Calculated properties

Sc2MoO6 in P42/mnm / r2SCAN / energy separation between the two highest valence bands: 0.23 eV
tetragonal TiPd$_{4}$Zn$_{2}$Sn in #123, tin-119 Mössbauer spectra / r2SCAN / Sn isomer shift δ (vs. CaSnO$_{3}$ or SnO$_{2}$): 1.44 mm/s / electric quadrupole splitting at the tin nucleus: -0.07 mm/s / V$_{zz}$(Sn): 0.86 ×10²¹ V/m² / Sn-site field-gradient asymmetry parameter: 0.00
orthorhombic La$_{4}$ZnGaN in #63 / r2SCAN / shortest La–N bond length: 2.57 Å / shortest La–Zn bond length: 2.95 Å / shortest La–Ga bond length: 2.99 Å
monoclinic Rb$_{3}$NpO$_{4}$(OH)$_{2}$·3H$_{2}$O in #15 / r2SCAN / V$_{zz}$(Np): -67.8 ×10²¹ V/m² / Np-site field-gradient asymmetry parameter: 0.37